Computed values

Y8As3S4 (space group No. 12)
functional: r²SCAN
real part of the dielectric function at 633 nm: -1.1
imaginary permittivity ε″ at 633 nm: 4.5

KPbAsCl6 (space group No. 149)
functional: HSE06
theoretical minimum direct band gap: 3.90 eV
theoretical SOC-corrected band gap: 3.67 eV
theoretical spin-orbit-corrected direct band-gap energy: 3.67 eV